{"formula": "NaBaSrO₆I", "sg": "F4̄3m", "xc": "PBEsol", "remark": "doubtful: the cell and its end members may not have kept one structure", "ΔE_mix vs. Fm3̄m NaBa₂O₆I and Fm3̄m NaSr₂O₆I [meV/atom]": 5.523}